{"compound": "Hf3CoIn", "space_group": "P21/m", "method": "r2SCAN", "reflectance (450 nm) [%]": 53, "reflectance (550 nm) [%]": 50, "reflectance (633 nm) [%]": 52, "reflectance (650 nm) [%]": 53}
{"compound": "Ca2CuTaO6", "space_group": "No. 11", "method": "r2SCAN", "reflectance (450 nm) [%]": 13, "reflectance (550 nm) [%]": 22, "reflectance (633 nm) [%]": 25, "reflectance (650 nm) [%]": 25}
{"compound": "Hf5AuSb3", "space_group": "No. 193", "method": "r2SCAN", "reflectance (450 nm) [%]": 46, "reflectance (550 nm) [%]": 52, "reflectance (633 nm) [%]": 54, "reflectance (650 nm) [%]": 54}
{"compound": "ScIr4Zn8", "space_group": "No. 139", "method": "r2SCAN", "reflectance (450 nm) [%]": 42, "reflectance (550 nm) [%]": 36, "reflectance (633 nm) [%]": 48, "reflectance (650 nm) [%]": 52}
{"compound": "Ba3Ag2Zn4", "space_group": "No. 12", "method": "r2SCAN", "reflectance (450 nm) [%]": 59, "reflectance (550 nm) [%]": 67, "reflectance (633 nm) [%]": 70, "reflectance (650 nm) [%]": 70}
{"compound": "LaRhBi2", "space_group": "C2/c", "method": "r2SCAN+rVV10", "reflectance (450 nm) [%]": 48, "reflectance (550 nm) [%]": 49, "reflectance (633 nm) [%]": 50, "reflectance (650 nm) [%]": 50}
{"compound": "RhPt2Ga2", "space_group": "No. 164", "method": "r2SCAN", "reflectance (450 nm) [%]": 53, "reflectance (550 nm) [%]": 57, "reflectance (633 nm) [%]": 58, "reflectance (650 nm) [%]": 59}
{"compound": "SrLa4Y3Te8", "space_group": "R-3m", "method": "r2SCAN+rVV10", "reflectance (450 nm) [%]": 14, "reflectance (550 nm) [%]": 13, "reflectance (633 nm) [%]": 29, "reflectance (650 nm) [%]": 31}